Calculated properties

Task: estimate the PBE0-D3(BJ)//ωB97X-D3(BJ) result for the gas-phase dissociative electron attachment e⁻ + Ni(EtCp)H → NiH + EtCp⁻ (remark: not checked against measurements).
Answer: 0 K thermochemical threshold energy 1.15 eV

Q: What does PBE0-D3(BJ)//ωB97X-D3(BJ) give for the gas-phase dissociative electron attachment e⁻ + W(NMe2) → W⁻ + NMe2 (remark: not checked against measurements)?
A: The 0 K thermochemical threshold energy is 2.38 eV.

Q: What does r²SCAN-D4//ωB97X-D3(BJ) give for the gas-phase ion-pair formation e⁻ + TeH(NMe2) → Te(NMe2)⁺ + H⁻ + e⁻ (remark: not checked against measurements)?
A: The 0 K thermochemical threshold energy is 9.18 eV.

Task: estimate the CCSD(T)//ωB97X-D3(BJ) result for the gas-phase ion-pair formation e⁻ + NS → N⁺ + S⁻ + e⁻ (remark: not checked against measurements).
Answer: 0 K thermochemical threshold energy 17.18 eV

Task: estimate the ωB97M-V//ωB97X-D3(BJ) result for the gas-phase ion-pair formation e⁻ + GaF3(NCMe) → GaF3⁻ + MeCN⁺ + e⁻ (NCMe: acetonitrile) (remark: not checked against measurements).
Answer: 0 K thermochemical threshold energy 11.17 eV

Q: What does r²SCAN-D4//ωB97X-D3(BJ) give for the gas-phase dissociative ionization e⁻ + tBuCHO → tBu⁺ + HCO + 2 e⁻ (parent molecule: 2,2-dimethylpropanal)?
A: The 0 K thermochemical threshold energy is 9.85 eV.

Q: What does r²SCAN-D4//ωB97X-D3(BJ) give for dissociative ionization of gaseous HfCl2 into HfCl + Cl⁺ + 2 e⁻ by electron impact (remark: not checked against measurements)?
A: The 0 K thermochemical threshold energy is 18.43 eV.

Q: What does CCSD(T)//ωB97X-D3(BJ) give for the H⁻ + C2HF channel in DEA to gaseous CHF=CH (parent molecule: 2-fluorovinyl radical) (remark: not checked against measurements)?
A: The 0 K thermochemical threshold energy is 1.31 eV.